Calculated properties

With DFT (r2SCAN), we obtain for Ca3TaAs3O (No. 62) an unsigned quadrupole coupling constant (QCC) of O of 0.084 MHz and a highest-frequency O NQR line of 0.022 MHz.
With DFT (r2SCAN), we obtain for Mg2MnRhAs2 (magnesium manganese rhodium arsenide) (No. 72) an unsigned quadrupole coupling constant (QCC) of Mn of 10.9 MHz, a highest-frequency Mn NQR line of 3.15 MHz, a main component Vzz of the EFG tensor at Rh of -1.94 ×10²¹ V/m², an asymmetry parameter of the electric field gradient at Rh of 0.99, a main component Vzz of the EFG tensor at As of -9.42 ×10²¹ V/m² and an asymmetry parameter of the electric field gradient at As of 0.09.
Calculations on C3H5CuIN3S (No. 14) with r²SCAN+rVV10 yield an unsigned quadrupole coupling constant (QCC) of S of 36.1 MHz, a highest-frequency S NQR line of 18.4 MHz, a main component Vzz of the EFG tensor at I of 27.5 ×10²¹ V/m², an asymmetry parameter of the electric field gradient at I of 0.68, an unsigned quadrupole coupling constant (QCC) of I of 458 MHz and a highest-frequency I NQR line of 128 MHz.
Calculations on Zr2Co2Ir2ZnAl (No. 115) with DFT (r2SCAN) yield an unsigned quadrupole coupling constant (QCC) of Zn of 0.810 MHz, a highest-frequency Zn NQR line of 0.225 MHz, a main component Vzz of the EFG tensor at Al of 0.11 ×10²¹ V/m², an asymmetry parameter of the electric field gradient at Al of 0.92, an unsigned quadrupole coupling constant (QCC) of Al of 0.387 MHz and a highest-frequency Al NQR line of 0.104 MHz.
Calculations on ScV6Ge6 (P6/mmm) with DFT (r2SCAN) yield an unsigned quadrupole coupling constant (QCC) of V of 7.79 MHz and a highest-frequency V NQR line of 1.57 MHz.
With DFT (r2SCAN), we obtain for NbNiPt14 (P4/mmm) an unsigned quadrupole coupling constant (QCC) of Ni of 33.4 MHz and a highest-frequency Ni NQR line of 16.7 MHz.
With DFT (r2SCAN), we obtain for La2Mg2Rh4B (lanthanum magnesium rhodium boride) (No. 139) an unsigned quadrupole coupling constant (QCC) of B of 1.57 MHz and a highest-frequency B NQR line of 0.783 MHz.
With DFT (r2SCAN), we obtain for MnPd6Cu2 intermetallic (No. 12) an unsigned quadrupole coupling constant (QCC) of Cu of 2.08 MHz and a highest-frequency Cu NQR line of 1.13 MHz.
Calculations on GaC5NH5I3 (No. 2) with r²SCAN+rVV10 yield an unsigned quadrupole coupling constant (QCC) of Ga of 4.74 MHz and a highest-frequency Ga NQR line of 2.40 MHz.
With DFT (r2SCAN), we obtain for Mg2Ir3Ga2 (R-3m) an unsigned quadrupole coupling constant (QCC) of Ga of 33.5 MHz and a highest-frequency Ga NQR line of 16.7 MHz.
With DFT (r2SCAN), we obtain for Hf2Pt2GaSb (hafnium platinum gallium antimonide) (No. 122) an unsigned quadrupole coupling constant (QCC) of Ga of 3.26 MHz, a highest-frequency Ga NQR line of 1.63 MHz, a main component Vzz of the EFG tensor at Sb of 1.63 ×10²¹ V/m², an asymmetry parameter of the electric field gradient at Sb of 0.00, an unsigned quadrupole coupling constant (QCC) of Sb of 21.4 MHz and a highest-frequency Sb NQR line of 6.42 MHz.
With r²SCAN+rVV10, we obtain for C24H22ClNO3 (No. 1) an unsigned quadrupole coupling constant (QCC) of Cl of 68.1 MHz and a highest-frequency Cl NQR line of 34.2 MHz.